Simulation summary

- gas-phase formation of TaHI4 and SiHCl2I from TaI5 and SiH2Cl2 via ligand exchange: ωB97X-D3(BJ) d(Ta–H) of the new bond in the first product 1.72 Å, Ta–H Mayer bond order in the first product (new bond) 0.93, Ta Hirshfeld charge (first product) 0.34 e, r(Si–I) for the bond formed in the second product 2.40 Å, Mayer bond order (MBO) of the newly formed Si–I bond in the second product 1.21, q(Si) (Hirshfeld, second product) 0.30 e